Computed values

C4Ta4TiV (space group C2/m), Mo dopant on a Ta site (Mo_Ta) (site 1 of 2), doped with 25% molybdenum; DFT (PBEsol); a: 14.51 Å; length of lattice vector b: 3.066 Å; c-axis length: 5.312 Å; ⟨d_NN⟩ (dopant site, 3-fold coordination): 2.086 Å; relative change in volume per atom: -1.917 %
GeMo2Si5V(010) surface (space group Cm), 9.0 Å thick layer; DFT (PBEsol); specific surface energy: 2.27 J/m2
B11 TiAg (space group P4/nmm), (100) surface, 5.8 Å film; EAM (force field); specific surface energy: 1.30 J/m2
ordered InTe0.5Se0.5 (space group R3m), nanosheet, number of layers: 3; PBE+D3(BJ); hole effective mass (harmonic mean over directions): 1.247 m₀